According to hybrid DFT (HSE06), Tc on Si's site in beta-Si3N4 (space group P63/m) (charge +1, spin 1, about Cs symmetry) has an integrated spin density summed over all N sites of 0.52 electrons, an integrated spin density summed over all Si sites of 0.09 electrons and an integrated spin density summed over all Tc sites of 1.39 electrons. According to DD-PBE0 on HSE06 geometries, N on O's site next to Zn on Sn's site in rutile SnO2 (space group P42/mnm) (charge +2, spin 1/2, about C1 symmetry) has an integrated spin density summed over all N sites of 0.62 electrons, an integrated spin density summed over all O sites of 0.33 electrons, an integrated spin density summed over all Sn sites of 0.02 electrons and an integrated spin density summed over all Zn sites of 0.03 electrons.